First-principles data

HSE06+BSE run on Ba₂F₂S (space group P3̄m1), with the lattice vectors of Sr₂SF₂ finished: electron–hole binding energy of the lowest direct excitonic state = 0.682 eV, lowest bright exciton energy = 3.854 eV, index of refraction at 589 nm (excitons included) = 2.049